First-principles data

Formula & Symmetry & Functional & Unit-cell parameter a [angstrom] & Lattice parameter c [angstrom] & Crystallographic density D$_{x}$ [g/cc] & Average distance from each atom to its closest neighbor [angstrom] & Closest atom–atom distance [angstrom] \\
\hline
Rh$_{4}$Co & R$\bar{3}$m & r²SCAN & 2.668 & 32.32 & 11.76 & 2.611 & 2.574 \\